First-principles data

Task: estimate the r²SCAN result for an O atom (bonded to 1 In, 1 Ga and 2 Zn; 2.99 Å from the defect) at an O vacancy holding two H (charge 0; as two H on metals; the missing O was bonded to 1 Ga and 2 Zn; nearest metals Zn at 1.8 Å, Zn at 1.9 Å, Ga at 2.4 Å, Zn at 3.3 Å and Ga at 3.3 Å) in a-InGaZnO (In:Ga:Zn = 1:1:4) (remark: such values missed their lab check; a learned potential made the glass).
Answer: ¹⁷O C_Q -2.52 MHz and quadrupolar asymmetry parameter ηQ 0.18

Q: What does HSE06 on r2SCAN+rVV10 geometries give for Lu,Nb-codoped polar orthorhombic HfO₂ (Pca2₁) with 6.25% Lu and 6.25% Nb on the cation sites (unstressed, a single quasi-random Hf₂₈Lu₂Nb₂O₆₄ supercell, uniform P reversal in which polar and spacer layers trade places) (remark: not checked against measurements; may be too low, as this method's own top may lie elsewhere; another path to the same state is lower)?
A: The energy barrier for polarization reversal is 38.0 meV per formula unit.